DFT results

## amorphous InGaZnO4, In atom (bonded to 5 O; 3.68 Å from the defect) at interstitial H (charge +1; as a hydroxyl; nearest metals Zn at 2.5 Å, Zn at 2.5 Å, In at 2.6 Å, In at 2.8 Å and In at 3.1 Å)
r²SCAN results
remark: not checked against measurements; a learned potential made the glass; includes a lasting rearrangement of the glass; without the cell's charged background, about 0.2 eV higher per unit of positive charge; with the core hole its sign may differ
initial-state In 1s core-level binding energy shift relative to the In average in the defect-free film: 0.63 eV
ΔEB(In 1s, initial state) with respect to the same site in the defect-free cell: 0.16 eV

## amorphous In-Ga-Zn-O (In:Ga:Zn = 4:2:3), In atom (bonded to 6 O; 2.79 Å from the defect) at interstitial H (charge +1; as a hydroxyl; nearest metals Zn at 2.4 Å, Zn at 2.5 Å, Ga at 2.6 Å, In at 2.7 Å and In at 2.8 Å)
r²SCAN results
remark: not checked against measurements; a learned potential made the glass; without the cell's charged background, about 0.2 eV higher per unit of positive charge; with the core hole its sign may differ
initial-state In 1s core-level binding energy shift relative to the In average in the defect-free film: 0.05 eV
ΔEB(In 1s, initial state) with respect to the same site in the defect-free cell: 0.25 eV

## amorphous In2O3, In atom (neighbours O at 2.10, 2.25, 2.25, 2.26, 2.27 and 2.28 Å; nearest metal In at 3.19 Å), defect-free, quenched sample 3
r²SCAN results
remark: not checked against measurements; a learned potential made the glass
initial-state In 1s core-level binding energy shift relative to the In average in the defect-free film: 0.16 eV

## amorphous In-Ga-Zn-O (In:Ga:Zn = 2:1:1), In atom (bonded to 5 O; 2.84 Å from the defect) at interstitial H (charge +1; as a hydroxyl; nearest metals Zn at 2.4 Å, In at 2.6 Å, Zn at 2.6 Å, Ga at 2.7 Å and In at 2.8 Å)
r²SCAN results
remark: not checked against measurements; a learned potential made the glass; includes a lasting rearrangement of the glass; without the cell's charged background, about 0.2 eV higher per unit of positive charge; with the core hole its sign may differ
initial-state In 1s core-level binding energy shift relative to the In average in the defect-free film: 0.08 eV
ΔEB(In 1s, initial state) with respect to the same site in the defect-free cell: -0.12 eV

## amorphous In-Ga-Zn-O (In:Ga:Zn = 1:1:2), In atom (bonded to 5 O and 1 H; to 5 O without the defect; 1.95 Å from the defect) at an O vacancy holding one H (charge +1; as H on metal; the missing O was bonded to 1 In and 2 Zn; nearest metals Zn at 1.8 Å, In at 2.0 Å, Zn at 2.8 Å, Zn at 2.9 Å and Zn at 3.0 Å)
r²SCAN results
remark: not checked against measurements; a learned potential made the glass; without the cell's charged background, about 0.2 eV higher per unit of positive charge; with the core hole its sign may differ
initial-state In 1s core-level binding energy shift relative to the In average in the defect-free film: 0.30 eV
ΔEB(In 1s, initial state) with respect to the same site in the defect-free cell: 0.53 eV

## amorphous In-Ga-Zn-O (In:Ga:Zn = 1:2:1), In atom (bonded to 6 O; 3.54 Å from the defect) at interstitial H (charge +1; as a hydroxyl; nearest metals Ga at 2.5 Å, Ga at 2.5 Å, In at 2.6 Å, Ga at 2.9 Å and Ga at 3.3 Å)
r²SCAN results
remark: not checked against measurements; a learned potential made the glass; without the cell's charged background, about 0.2 eV higher per unit of positive charge; with the core hole its sign may differ
initial-state In 1s core-level binding energy shift relative to the In average in the defect-free film: -0.20 eV
ΔEB(In 1s, initial state) with respect to the same site in the defect-free cell: -0.06 eV

## amorphous In-Ga-Zn-O (In:Ga:Zn = 3:1:1), In atom (bonded to 6 O; 3.62 Å from the defect) at an O vacancy holding two H (charge +2; as one H on metal and a hydroxyl; the missing O was bonded to 3 In and 1 Ga; nearest metals Ga at 1.7 Å, In at 2.3 Å, In at 2.6 Å, In at 2.9 Å and In at 3.3 Å)
r²SCAN results
remark: not checked against measurements; a learned potential made the glass; without the cell's charged background, about 0.2 eV higher per unit of positive charge; with the core hole its sign may differ
initial-state In 1s core-level binding energy shift relative to the In average in the defect-free film: -0.10 eV
ΔEB(In 1s, initial state) with respect to the same site in the defect-free cell: -0.07 eV

## amorphous In-Ga-Zn-O (In:Ga:Zn = 2:1:2), In atom (bonded to 5 O; 3.26 Å from the defect) at interstitial H (charge +1; as a hydroxyl; nearest metals Zn at 2.5 Å, Zn at 2.6 Å, In at 2.8 Å, Zn at 2.9 Å and Zn at 3.0 Å)
r²SCAN results
remark: not checked against measurements; a learned potential made the glass; without the cell's charged background, about 0.2 eV higher per unit of positive charge; with the core hole its sign may differ
initial-state In 1s core-level binding energy shift relative to the In average in the defect-free film: -0.25 eV
ΔEB(In 1s, initial state) with respect to the same site in the defect-free cell: 0.01 eV